the study of adsorption in HSE06 (starting from r2SCAN's structures) run on Sc₃MoN₄(101̄) surface (P2/c, no. 13) finished: HSE06 adsorption energy of CO = -0.97 eV
r²SCAN run on β-HfMo2O8 (C2/c), (11-1) surface finished: surface energy σ = 0.62 J/m²
r2SCAN+U run on Ba₈BiCr₇F₄₀ (P1, no. 1) finished: bulk modulus B0 = 49 GPa
r2SCAN+rVV10 run on arsenopyrite-type RuSbTe finished: crystal elongation from the Wulff construction = 1.03, particle flatness (Wulff model) = 1.08, relative area of the most exposed facet family in the Wulff construction = 24 %, weighted surface energy of the Wulff shape = 1.30 J/m², formation energy of a 5 nm nanoparticle = -0.142 eV per atom, equilibrium crystal shape (ECS) sphericity Ψ = 0.93
r2SCAN+rVV10 run on Ba₂Ir₃O₈(100) surface (C2/m, no. 12) finished: surface energy σ = 0.84 J/m²
r2SCAN+rVV10 run on Dy₅CoBi₂ (Pnma, no. 62) finished: E_form = -0.66 eV per atom
r²SCAN run on YScAl (Cmcm), (041) surface finished: surface energy σ = 1.34 J/m²
r²SCAN run on Ba₂NF (R3̄m, no. 166) finished: position of the hole polaron level relative to the valence band edge = 0.91 eV, EST(h⁺) = 0.369 eV
r²SCAN run on Ti₃H₂(012) surface (Immm, no. 71) finished: surface energy σ = 1.83 J/m²
HSE run on La2HfSe5 (Pnma) finished: calculated direct gap Eg^dir = 1.42 eV, calculated band gap in the presence of spin-orbit coupling = 1.31 eV
HSE run on Sr4V4O11 (C2/c) finished: largest atomic magnetic moment = 1.48 Bohr magnetons, saturation magnetic polarisation Js = 0.00 T, min(E_non-FM) − EFM = -5 meV per magnetic atom
HSE run on Ruddlesden–Popper Sr₃Zr₂O₇ (Cmc2₁, no. 36) finished: calculated direct gap Eg^dir = 5.38 eV
r2SCAN+rVV10 run on alpha-zinc pyrovanadate (C2/c, no. 15) finished: position of the hole polaron level relative to the valence band edge = 0.54 eV, EST(h⁺) = 0.106 eV
r²SCAN run on Ba2AgInO4 (P4/mmm) finished: volume = 18.6 Å3/atom
r2SCAN+U ΔSCF, scaled to measurement run on Lu₄Hf₃O₁₂ (P1̄, no. 2) finished: estimated energy of the first Ce³⁺ 4f–5d absorption band = 2.76 eV
r²SCAN run on MgCoNi (Imma) finished: crystallographic density Dx = 5.98 g/cm^3, energy relative to the most stable decomposition products = 28 meV/atom, atomisation energy per atom = 3.75 eV per atom, electronic DOS g(EF) = 0.52 per eV per atom
HSE06+D3 run on BaAg2MnV2O8 (P-3) finished: calculated energy gap = 3.46 eV
r²SCAN run on Zr3O (R32) finished: E_form = -1.52 eV per atom
r2SCAN+rVV10 run on Ag₃GeS₄ (I4̄2m, no. 121) finished: crystallographic density Dx = 4.95 g/cm^3, energy relative to the most stable decomposition products = 43 meV/atom, atomisation energy per atom = 3.44 eV per atom, electronic DOS g(EF) = 0.92 per eV per atom
r²SCAN run on YNi3P2 (C2/m) finished: crystallographic density Dx = 6.79 g/cm^3, energy relative to the most stable decomposition products = 9 meV/atom, atomisation energy per atom = 5.13 eV per atom, electronic DOS g(EF) = 0.50 per eV per atom
r²SCAN run on BiNbO4 (P-1) finished: bulk modulus B0 = 88 GPa
HSE06, as a correction to r2SCAN+rVV10 run on MgSnF₄(100) surface (C2, no. 5) finished: HSE06-calculated ionization energy (IE) = 6.62 eV, EA (HSE06, most stable surface) = 2.10 eV
r²SCAN run on Mn₂Al (I4/mmm, no. 139) finished: crystal elongation from the Wulff construction = 1.07, particle flatness (Wulff model) = 1, weighted surface energy of the Wulff shape = 1.55 J/m², formation energy of a 5 nm nanoparticle = -0.022 eV per atom, equilibrium crystal shape (ECS) sphericity Ψ = 0.91, area fraction of {001} facets in the Wulff shape = 1.4 %
the study of a defect (r2SCAN+rVV10, against HSE06's band edges) run on C₅H₇ON₃S·3H₂O (P1̄, no. 2), Sb substituting for S (SbS) finished: energy of formation of the defect with the Fermi energy at the gap centre, in the growth limit that favours it = 2.56 eV